First-principles data

Calculations on La5BiAs4 (space group I4/mmm) with HSE06 yield a computed band gap with spin-orbit coupling of 0.00 eV.
Calculations on CaPb2SnSe4 (space group P2/m) with r²SCAN+rVV10 yield a volume of 27.8 Å³/atom.
With r2SCAN, we obtain for Zn6Sr2Si3 (space group No. 189) a states at the Fermi level per eV per atom of its element (Sr 4d) of 0.42, a states at the Fermi level per eV per atom of its element (Zn 3d) of 0.006 and a states at the Fermi level per eV per atom of its element (Si 3p) of 0.15.
Calculations on Pt6VHf (space group No. 123) with r2SCAN yield a site moments (V) of 1.73 μB.
With r2SCAN, we obtain for W2SiP (space group No. 99) a states at the Fermi level per eV per atom of its element (W 5d) of 0.42, a states at the Fermi level per eV per atom of its element (Si 3p) of 0.076 and a states at the Fermi level per eV per atom of its element (P 3p) of 0.096.
Calculations on AlZnPt2 (space group No. 123) with r2SCAN yield a plasma frequency of 7.52 eV, a rms Fermi velocity of 12.3 ×10⁵ m/s, a resistivity times mean free path of 11.2 ×10⁻¹⁶ Ω m², a lowest plasma frequency of 6.27 eV, a highest plasma frequency of 9.55 eV and a resistivity times mean free path along best axis of 6.99 ×10⁻¹⁶ Ω m².
With r2SCAN, we obtain for AlRu5Ti4 (space group No. 123) a unscreened plasma energy of free electrons of 4.21 eV, a least unscreened plasma energy over polarisations of 3.05 eV, a lowest plasmon of 14.89 eV, a sunlight absorbed by an opaque piece of 45 %, a daylight through a 10 nm film of 11 % and a width of hyperbolic range of 0.00 eV.
Calculations on Al2CuV (space group No. 123) with r2SCAN yield a plasma frequency of 3.41 eV, a rms Fermi velocity of 4.25 ×10⁵ m/s, a resistivity times mean free path of 19.6 ×10⁻¹⁶ Ω m², a lowest plasma frequency of 3.00 eV, a highest plasma frequency of 4.11 eV and a resistivity times mean free path along best axis of 14.2 ×10⁻¹⁶ Ω m².
With r2SCAN, we obtain for Ga6Sc (space group No. 125) a states at the Fermi level per eV per atom of its element (Sc 3d) of 0.37, a states at the Fermi level per eV per atom of its element (Ga 4s) of 0.029 and a states at the Fermi level per eV per atom of its element (Ga 4p) of 0.12.
With r2SCAN, we obtain for Al3Cr2Mo4C3 (space group No. 15) an electrons per atom (filled shells, C 2p) of 3.1 and a band centre from the Fermi level (filled shells, C 2p) of -5.35 eV.
With r²SCAN+U, we obtain for FeMnLiO4 (space group No. 74) a nearest neighbours (Mn–O) of 1.90 Å, a nearest neighbours (Li–O) of 1.91 Å and a nearest neighbours (Fe–O) of 2.00 Å.
Calculations on PaIO6 (space group No. 148) with r2SCAN yield an electrons per atom (filled shells, O 2p) of 4.7 and a band centre from the valence band top (filled shells, O 2p) of -2.07 eV.
Calculations on TiPtAu (space group P4/nmm) with r2SCAN yield a colour CIELAB (L*) of 78, a colour CIELAB (a*) of -2, a colour CIELAB (b*) of 0.00 and a colour CIELAB (C*) of 2.
Calculations on SnGaZn (space group No. 107) with r2SCAN yield a nearest neighbours (Zn–Ga) of 2.77 Å and a nearest neighbours (Zn–Sn) of 3.09 Å.
Calculations on RbNH2SO3 (space group No. 61) with r2SCAN yield a mean Bader charge (Rb) of 0.91 e, a mean Bader charge (N) of -1.39 e, a mean Bader charge (H) of 0.46 e, a mean Bader charge (S) of 3.87 e and a mean Bader charge (O) of -1.43 e.
With r2SCAN, we obtain for IrFe4Mo (space group No. 216) a permittivity at 633 nm (ε1) of 1.3 and a permittivity at 633 nm (ε2) of 41.